{"formula": "rhombohedral InCs3Ge3Cl12", "sg": "R3m", "xc": "r2SCAN+rVV10", "magnetization M [μB/atom]": 0.00}
{"formula": "tetragonal ZnPt3MgLi", "sg": "P4mm", "xc": "r2SCAN meta-GGA", "magnetization M [μB/atom]": 0.00}